When the (100) surface of InCu3Au4Sn4 [C2/m] (19.9 Å film) is calculated with HSE06, the theoretical band-gap energy is 0.00 eV. When P substituting for N (site 1 of 2) in BaCuN [P-1] (1 in 12) is calculated with r2SCAN, the a is 5.624 angstrom, the lattice constant b is 7.839 angstrom, the cell parameter along the c axis is 9.587 angstrom, the ⟨d<sub>NN</sub>⟩ (dopant site, 2-fold coordination) is 2.131 angstrom and the lattice volume change on a per-atom basis is 3.409 %. When Ag substituting for Pd in Ti3Pd [Pm-3n] (1 in 8) is calculated with r2SCAN, the a is 5.050 angstrom, the ⟨d<sub>NN</sub>⟩ (dopant site, 12-fold coordination) is 2.853 angstrom and the lattice volume change on a per-atom basis is 0.562 %. We ran MS-B86bl on the (100) surface plane of MoRh<sub>4</sub>Pt<sub>4</sub> [#139] (t<sub>film</sub> = 8.2 Å) and found that its DOS within ~0.2 eV of E<sub>F</sub> is 1.506 states/eV per atom. We ran SOGGA on Cl substituting for S (site 1 of 2) in Sc4SeS3 [Cmmm] (1 in 12) (remark: doubtful: it includes the strain energy of another functional's geometry) and found that its substitution energy E<sub>sub</sub> is 1.89 eV. We ran r2SCAN on BaSr3La2O6 [C2] and found that its DOS within ~0.4 eV of E<sub>F</sub> is 0.268 states/eV per atom and its ΔE<sub>mix</sub> vs. Immm Ba<sub>2</sub>LaO<sub>3</sub> and Immm Sr<sub>2</sub>LaO<sub>3</sub> is 5.976 meV/atom. We ran SCAN+rVV10 on La2ZrTiSi2 [P-4m2] and found that its DOS within ~0.4 eV of E<sub>F</sub> is 1.110 states/eV per atom and its ΔE<sub>mix</sub> vs. P4/nmm LaZrSi and P4/nmm LaTiSi is 6.945 meV/atom. We ran SevenNet-l3i5 (machine-learned potential) on Li at the Pd position (LiPd) in PtPd<sub>3</sub>Al<sub>3</sub>Ge [#146] (substituted fraction x = 1/12) and found that its substitution energy E<sub>sub</sub> is 0.76 eV. We ran HSE06 on CsAuO [I4/mmm] and found that its formation energy from the elements is -0.81 eV/atom. When Mg<sub>2</sub>PbSiP<sub>4</sub> [#82] is calculated with PBEsol, the formation energy from the elements is -0.24 eV/atom. When a slab cut parallel to the (100) plane of LaSnO (around 10 Å in thickness, indices relative to the ordered structure's axes, outermost La exchanged for Lu) is calculated with PBEsol+U, the work function Φ is 3.43 eV. We ran PBEsol on a neutral O vacancy defect (VO) (site 2 of 4) in NaAuS<sub>2</sub>O<sub>8</sub> [#14] (relative to the pure elements, supercell of 48 atoms) and found that its defect formation enthalpy ΔH<sub>f</sub> is 1.56 eV. When a sheet of Zr4Se3Te5 [Pm] (2 layers) is calculated with rVV10, the DOS within ~0.2 eV of E<sub>F</sub> is 0.222 states/eV per atom. We ran MACE-MPA-0 (machine-learned potential) on a neutral O vacancy defect (VO) in SrScPO [#26] (relative to the pure elements, supercell of 32 atoms) and found that its defect formation enthalpy ΔH<sub>f</sub> is 6.81 eV. We ran PET-OMAD-S (machine-learned potential) on the (11-20) surface of VMoN2 [P-6m2] (8.4 Å film) and found that its surface energy is 2.83 J m⁻². We ran LDA on a neutral Ge vacancy defect (VGe) in HfCoGe [#129] (relative to the pure elements, supercell of 24 atoms) (remark: doubtful: it includes the strain energy of another functional's geometry) and found that its defect formation enthalpy ΔH<sub>f</sub> is 3.88 eV. When the (110) surface plane of In<sub>8</sub>Sn<sub>3</sub> [#12] (t<sub>film</sub> = 13.0 Å) is calculated with HISS, the theoretical band-gap energy is 0.00 eV. We ran HSE06 on the (110) surface plane of Zr<sub>2</sub>N [#141] (t<sub>film</sub> = 7.9 Å) and found that its work function Φ is 3.14 eV. When Sc<sub>8</sub>P<sub>4</sub>Se<sub>3</sub>S [#42] is calculated with r2SCAN, the theoretical band-gap energy is 0.00 eV. We ran PBEsol on the (11-20) surface plane of YFeGe<sub>2</sub> [#166] (t<sub>film</sub> = 6.0 Å) (remark: not the ground state) and found that its DOS within ~0.2 eV of E<sub>F</sub> is 0.898 states/eV per atom, its degree of spin polarisation around E<sub>F</sub> is -41.49 % and its largest atomic spin magnetic moment is 2.097 μ_B. When CaLaAgTe<sub>3</sub> [#63] is calculated with r2SCAN, the a is 4.430 angstrom, the lattice constant b is 14.63 angstrom, the cell parameter along the c axis is 11.87 angstrom, the theoretical density is 5.780 g/cc, the average distance from each atom to its closest neighbor is 2.950 angstrom and the mean nearest-neighbour (NN) distance of lanthanum for a coordination number of 10 is 3.434 angstrom. We ran SOGGA on ordered SnS<sub>0.5</sub>Se<sub>1.5</sub> [#156] and found that its theoretical largest E<sub>g</sub> near the Fermi energy is 0.559 eV and its theoretical E<sub>LUMO</sub> − E<sub>HOMO</sub> is 0.559 eV. When Se at the P position (SeP) (site 5 of 5) in Ga<sub>5</sub>Al<sub>3</sub>P<sub>5</sub>As<sub>3</sub> [#6] (substituted fraction x = 1/10) is calculated with PBEsol, the substitution energy E<sub>sub</sub> is 0.34 eV. When the (100) facet of Li2RuSnO6 (lithium ruthenium tin oxide) [Pnn2] (9.8 Å film) is calculated with r2SCAN, the IP is 6.20 eV. When YScFe<sub>2</sub>CGe<sub>2</sub> [#8] is calculated with PBEsol, the bulk modulus is 135 GPa. We ran r2SCAN on ordered Rb<sub>0.5</sub>K<sub>0.5</sub>Au [#38] and found that its formation energy from the elements is -0.34 eV/atom. When Zr2PtSi2Ge [Pmn21] is calculated with PET-OMat-S (machine-learned potential), the V/N is 16.9 Å³/atom. When Mg<sub>10</sub>Ag<sub>12</sub>CdPb [#12] is calculated with HSE12s, the DOS within ~0.4 eV of E<sub>F</sub> is 0.254 states/eV per atom. We ran HSE06 on the (10-10) surface of Ca3Sn [P63/m] (12.4 Å film) (remark: doubtful: it includes the strain energy of another functional's geometry) and found that its surface energy is 0.63 J m⁻². We ran HSE06 on O at the N position (ON) (site 4 of 7) in Sc<sub>4</sub>Al<sub>3</sub>N<sub>7</sub> [#8] (substituted fraction x = 1/21) (remark: doubtful) and found that its substitution energy E<sub>sub</sub> is -2.42 eV. We ran LDA on a neutral Ag-on-Mg antisite defect (AgMg) (site 2 of 2) in Mg<sub>3</sub>AgIn<sub>12</sub> [#123] (relative to the pure elements, supercell of 32 atoms) (remark: doubtful: it includes the strain energy of another functional's geometry) and found that its defect formation enthalpy ΔH<sub>f</sub> is 0.76 eV. We ran TM on the (100) surface plane of Mg<sub>2</sub>ZnS<sub>2</sub>Se [#36] (t<sub>film</sub> = 6.0 Å) (remark: doubtful: it includes the strain energy of another functional's geometry) and found that its surface energy is 0.68 J m⁻².